Computed values

formula	case	theory	remark	log k (base 10, k in s⁻¹) for the surface reaction from the adsorbed state at 250 °C
monoclinic HfO2(001) (aminated, bridging NH2: 3.8 nm⁻², bridging OH: 3.8 nm⁻²)	reaction MoCl5 → MoCl4* + Cl*, 1.06 nm² cell, gas at 10 Pa	transition-state theory on optB88-vdW//r2SCAN+rVV10	r2SCAN+rVV10 missed its lab check on sticking probabilities; a higher saddle may lie on the way; an unconfirmed saddle; the adsorbed molecule has a nearly broken bond; the saddle may be that of another motion; the slab has a lower form; with estimated vibrations	12.2
dried amorphous SiO2, with strained, exposed Si and 1.4 free OH per nm²	reaction O-H* + HfCl4 → O-HfCl3* + HCl, 1.45 nm² cell, gas at 10 Pa	transition-state theory on rev-vdW-DF2//r2SCAN+rVV10	this method missed its lab check on sticking probabilities; a lower path may exist; one patch of a glass that a learned potential made; the slab has a lower form; with estimated vibrations	5.9
bare tungsten(110)	reaction [C6H6N]* + MoCp2H2 → H* + [C6H6N]MoH(C5H5)2* (MoCp2H2 = bis(cyclopentadienyl)dihydridomolybdenum) at a full inhibitor layer of aniline (bound by aniline → C6H6N* + ½ H2; 2.7 per nm²), 1.48 nm² cell, gas at 10 Pa	transition-state theory on rev-vdW-DF2//r2SCAN+rVV10	not checked against measurements; from a constrained structure, not a true saddle; the true top may be higher; with estimated vibrations	-2.7
bare Cu(111)	reaction Ru(chd)(CO)3 → Ru(chd)(CO)2* + CO* (Ru(chd)(CO)3 = tricarbonyl(1,3-cyclohexadiene)ruthenium) at a full inhibitor layer of butanethiol (bound by BuSH → C4H9S* + ½ H2; 6.1 per nm²), less one molecule per cell,, 1.48 nm² cell, gas at 10 Pa	transition-state theory on optB88-vdW//r2SCAN+rVV10	not checked against measurements; with estimated vibrations	-15.8